Simulation summary

When [Ce(NO3)(H2O)7]2+ in water (capped square antiprismatic, doublet, ligand bound by 2 O; ligand, in any protonation state: nitrate) is calculated with ωB97M-V/SMD//B3LYP-D4 with no outer waters, the minimum Ce–O(ligand) Wiberg bond order is 0.25, the max WBI(Ce–O) to the ligand is 0.26, the minimum Ce–water Wiberg bond order is 0.29 and the largest Ce–water Wiberg bond order is 0.32.